Crystal; Case; Theory; Remark; Bader charge of the attacked W [e]; Bader charge of the leaving O [e]; Bader charge of the molecule's O [e]; Bader charge of the transferred H [e]
amorphous-phase WO3; reaction W-O + H2O → W-OH + H-O of one molecule with one W-O bond, at one 1.83 Å bond picked as typical, with the attacked W bonded to 6 O, and the leaving O to 2 W at an angle of 112° to the bond, with the molecule beside it, before it reacts; r2SCAN+rVV10; "a learned potential made the glass; other bonds change too; its cells are open ones, with large voids"; 2.99; -1.07; -1.31; 0.70